formula; space group; case; method; remark; result
CuGa3As2Te2; Fmm2; (100) surface plane, against: water; band alignment (HSE06, as a correction to r²SCAN+rVV10); from the mean of two faces 0.3 eV apart; "margin for making hydrogen at pH 7 by HSE06 0.14 eV; margin for making oxygen at pH 7 by HSE06 -0.18 eV; limiting margin for splitting neutral water by HSE06 at the most stable face -0.18 eV"
PtPS; Pbcn; (100) surface plane; band alignment (HSE06, as a correction to r²SCAN+rVV10); -; "margin for making hydrogen at pH 7 by HSE06 0.32 eV; margin for making oxygen at pH 7 by HSE06 0.85 eV; limiting margin for splitting neutral water by HSE06 at the most stable face 0.32 eV"
bismuth selenide (Bi2Se3); Pnma; (100) surface plane; band alignment (HSE06, as a correction to r²SCAN+rVV10); -; "margin for making hydrogen at pH 7 by HSE06 -0.07 eV; margin for making oxygen at pH 7 by HSE06 0.27 eV; limiting margin for splitting neutral water by HSE06 at the most stable face -0.07 eV"
defect chalcopyrite ZnGa2Te4; I-4; (102) surface; band alignment (HSE06, as a correction to r²SCAN+rVV10); -; "margin for making hydrogen at pH 7 by HSE06 0.10 eV; margin for making oxygen at pH 7 by HSE06 0.32 eV; limiting margin for splitting neutral water by HSE06 at the most stable face 0.10 eV"
HgCd2Te3; Cc; (010) surface plane; band alignment (HSE06, as a correction to r²SCAN+rVV10); -; "margin for making hydrogen at pH 7 by HSE06 -0.39 eV; margin for making oxygen at pH 7 by HSE06 0.29 eV; limiting margin for splitting neutral water by HSE06 at the most stable face -0.39 eV"
gallium(III) telluride (Ga2Te3); Cc; (010) surface plane; band alignment (HSE06, as a correction to r²SCAN+rVV10); -; "margin for making hydrogen at pH 7 by HSE06 0.27 eV; margin for making oxygen at pH 7 by HSE06 -0.20 eV; limiting margin for splitting neutral water by HSE06 at the most stable face -0.20 eV"
zincblende gallium nitride; F-43m; (110) surface plane; band alignment (HSE06, as a correction to r²SCAN+rVV10); -; "margin for making hydrogen at pH 7 by HSE06 0.56 eV; margin for making oxygen at pH 7 by HSE06 1.26 eV; limiting margin for splitting neutral water by HSE06 at the most stable face 0.56 eV"
stannite-type Cu2CdSiTe4; -; (001) surface plane; band alignment (HSE06, as a correction to r²SCAN+rVV10); -; "margin for making hydrogen at pH 7 by HSE06 0.38 eV; margin for making oxygen at pH 7 by HSE06 -0.32 eV; limiting margin for splitting neutral water by HSE06 at the most stable face -0.32 eV"
CuGa2AsTe2; I-4m2; (100) surface plane, against: water; band alignment (HSE06, as a correction to r²SCAN+rVV10); -; "margin for making hydrogen at pH 7 by HSE06 0.28 eV; margin for making oxygen at pH 7 by HSE06 -0.40 eV; limiting margin for splitting neutral water by HSE06 -0.40 eV"
cubic gallium phosphide; -; (110) surface plane; band alignment (HSE06, as a correction to r²SCAN+rVV10); -; "margin for making hydrogen at pH 7 by HSE06 0.53 eV; margin for making oxygen at pH 7 by HSE06 0.48 eV; limiting margin for splitting neutral water by HSE06 at the most stable face 0.48 eV"
tin niobate (SnNb2O6); C2/c; (100) surface plane, against: water; band alignment (HSE06, as a correction to r²SCAN+rVV10); -; "margin for making hydrogen at pH 7 by HSE06 1.01 eV; margin for making oxygen at pH 7 by HSE06 0.22 eV; limiting margin for splitting neutral water by HSE06 0.22 eV"